LAK gives intermetallic TiCr2Mn in F-43m a density of states within about 0.2 eV of the Fermi level of 0.771 states/eV per atom and a mean Fermi velocity of 3.590 10⁵ m/s. LDA+SOC gives chi-WCo3 (-3% strain along the [0001] axis, no transverse cell relaxation) a density of states within about 0.2 eV of the Fermi level of 0.981 states/eV per atom, a largest spin moment on one atom of 0.067 μB and a largest orbital moment on one atom, in size of 0.003 μB.